Computed values

Task: estimate the HSE06 result for FeTlAl (space group I4mm).
Answer: calculated energy band gap 0.0 eV

Task: estimate the revTPSS result for rhombohedral AlGaSb2 (space group R3m).
Answer: CBM effective mass 0.05 m_0

Task: estimate the HSE06 result for BeCd3S2Se2 (space group R3m) (on the lattice of BeZn3S2Se2).
Answer: calculated E_g^dir 2.537 eV

Task: estimate the PBEsol result for orthorhombic Zn4CdO5 (space group Immm) (+1.5% [010] uniaxial strain) (remark: doubtful: the gap is so narrow that the bands may be inverted).
Answer: CBM effective mass 0.15 m_0

Q: What does PBEsol give for orthorhombic AlCu6Ti5 (space group Immm)?
A: The longitudinal sound velocity v_l (polycrystalline) is 5.601 km s⁻¹, the transverse acoustic velocity v_T in polycrystalline form is 2.657 km s⁻¹ and the Debye temperature Θ_D from the average sound velocity is 371.4 K.

Task: estimate the r2SCAN result for delafossite CoPtO2 (+3% [0001] uniaxial strain).
Answer: volume 10 Å^3/atom

Q: What does optB88-vdW give for orthorhombic CuIrRuNb (space group Pmmm) (under biaxial strain of -1.2% in the (001) plane)?
A: The average DOS within approximately ±0.2 eV of the Fermi level is 0.956 states/eV per atom, the mean Fermi velocity ⟨v_F⟩ is 2.762 10⁵ m/s, the ΔE vs. the undeformed cell is 4.620 meV/atom and the average in-plane stress (tensile positive) is -4.247 GPa.

Task: estimate the PBEsol result for trigonal Co2Mo3V4 (space group P-3m1) (8 GPa).
Answer: average DOS within approximately ±0.2 eV of the Fermi level 1.236 states/eV per atom

Q: What does r2SCAN+rVV10 give for In2Ga2P3As (space group Pm)?
A: The CBM effective mass is 0.09 m_0.

Q: What does r2SCAN give for NbSe (space group P-6m2)?
A: The average DOS within approximately ±0.2 eV of the Fermi level is 0.658 states/eV per atom and the mean Fermi velocity ⟨v_F⟩ is 5.095 10⁵ m/s.

Q: What does PBEsol give for MnFeCo4Ga2 (space group R3m) (+3.6% biaxial strain in the (11-20) plane, other dimensions held)?
A: The mean nearest-neighbor separation is 2.458 Å, the shortest center-to-vertex distance in the Ga coordination polyhedron is 2.446 Å and the longest Ga–X distance (X = first-shell neighbor) is 2.998 Å.

Task: estimate the r2SCAN+D3(BJ) result for rhombohedral Bi4Te3 (space group R-3m) (at the lattice parameters of Bi4Se3).
Answer: mean nearest-neighbor separation 3.022 Å and average distance from the Te site to its first coordination shell 3.082 Å

Q: What does r2SCAN give for tetragonal AlInCaSe4 (space group I-4) (under biaxial strain of -2% in the (100) plane)?
A: The CBM effective mass is 0.32 m_0.

Task: estimate the N12 result for TiCoIrAl (space group P4222) (remark: doubtful: it includes the strain energy of another functional's geometry).
Answer: formation energy from the elements -0.8 eV/atom

Task: estimate the HSE06+D3 result for C2HgN2Se2 (space group C2/m) (at 0.5 GPa).
Answer: CBM effective mass 0.65 m_0

Task: estimate the PBEsol result for trigonal FeCaRbCsH6 (space group P3m1).
Answer: volume 18 Å^3/atom

Q: What does LDA give for tetragonal Al4Ni5Ge (space group P4/mmm)?
A: The volume is 12 Å^3/atom.

Q: What does r2SCAN give for tetragonal La5SbBi4 (space group I4/m) (-1% [001] uniaxial strain)?
A: The volume is 36 Å^3/atom.

Q: What does PBEsol give for HfZr2SiC4 (space group P3m1)?
A: The volume is 15 Å^3/atom.

Q: What does mBJ give for hexagonal SiO2 (space group P6_322) (-2.4% [11-20] uniaxial strain)?
A: The median optical transition energy is 17.58 eV.

Task: estimate the HSE03 result for HfSe3 (space group Cmcm) (-0.5% biaxial strain in the (010) plane).
Answer: calculated E_g^dir 1.014 eV

Task: estimate the rVV10 result for NiSnBi (space group R-3m).
Answer: average DOS within approximately ±0.2 eV of the Fermi level 0.412 states/eV per atom, Hill shear modulus 17.83 GPa, modulus of elasticity (Hill average) 48.17 GPa, elastic constant C11 99.72 GPa, elastic constant C12 42.91 GPa and elastic constant C13 39.62 GPa

Task: estimate the HISS result for orthorhombic C5H5BrClN (space group Pca2_1) (2 GPa).
Answer: calculated energy band gap 4.5 eV

Q: What does PBEsol give for orthorhombic ZrPdCoSi2 (space group F222) (F222-ordered)?
A: The calculated energy band gap is 0.0 eV.